DFT results

Within HSE06, C migration along the NH–Si⁴⁺–NH path (each NH replacing O) at the Si(001)/SiO2 interface under -3.0% strain (model A, around site 4, Si–O–Si angles of 126° and 162°) is found to have an energy change in the hop of 1.92 eV and a migration barrier of 3.64 eV.
Within HSE06, carbon diffusion along C(replacing Si³⁺)–C(replacing O)–C(replacing Si⁴⁺) across site 40 in model A of the Si(111)/SiO2 interface (Si–O–Si bond angle of 159°) is found to have an energy change in the hop of 0.000 eV and a migration barrier of 0.0100 eV.
Within HSE06, O hopping along O-Si⁴⁺-O in amorphous SiO2, model A (around 123: Si-O-Si 155° and 147°) is found to have an energy change in the hop of 0.02 eV and a migration barrier of 1.91 eV.
As hopping along Si⁰-Si²⁺-O at a Si(111)/SiO2 interface, model A (entry 8: Si-Si 2.41 Å, Si-O-Si 130°) was studied in HSE06 (CP2K, on relaxed structures, auxiliary basis: admm-tz2p, force limit: 0.02, mesh basis: TZVP, spin orbit: False), where its energy change in the hop equals 1.16 eV.
Within HSE06, the Ge diffusion step along O-Si⁴⁺-O (site 13, θ(Si-O-Si) = 120°, 151°) in an amorphous SiO2 network with a V_O defect is found to have an energy change in the hop of -0.330 eV.
the O-Si⁴⁺-O pathway for silicon migration around site 66 in glassy SiO2 (model A, θ(Si-O-Si) = 134° and 140°) was studied in HSE06 (VASP, on a learned potential's structure), where its energy change in the hop equals 5.43 eV.
the Si²⁺–O–Si³⁺ migration path of S across bridge 12 (Si–O–Si = 135°) at the model A Si(111)–SiO2 interface was studied in HSE06 (VASP, on relaxed structures, arrangements: 3), where its energy change in the hop equals 0.240 eV.
Within HSE06 (CP2K, on relaxed structures), an atom of phosphorus migrating along Si(0)–Si(II)–O at the model A (111) Si–SiO2 interface (entry 8, 2.41 Å Si–Si bond, 130° Si–O–Si angle) is found to have an energy change in the hop of 1.08 eV.
Within PET-MAD (a learned potential), B hopping along Si¹⁺-Si³⁺-O at a thick rough Si(001)/SiO2 interface, model C (entry 20: Si-Si 2.29 Å, Si-O-Si 135°) is found to have an energy change in the hop of -0.450 eV.
Within HSE06, B hopping along Si⁰-Si³⁺-S(for O) at a Si(110)/SiO2 interface, model F (entry 1: Si-Si 2.39 Å, Si-O-Si 120°) at -3.0% strain with charge +1 (remark: the structure didn't stay intact) is found to have an energy change in the hop of -0.160 eV.
Within HSE06, the B diffusion hop along the Si⁰–Ge–O path, with Ge substituting for Si²⁺, in Si(001)/SiO2 interface model B at a strain of -5.0% (entry 32: Si–Si bond length 2.38 Å, Si–O–Si bond angle 143°) is found to have an energy change in the hop of 1.36 eV.
Si hopping along Si⁴⁺-S(for O)-Si⁴⁺ in amorphous SiO2, model B (across 9: Si-O-Si 129°) at -3.9% strain with charge +1 was studied in HSE06 (CP2K, on relaxed structures, arrangements: 3), where its energy change in the hop equals 0.230 eV.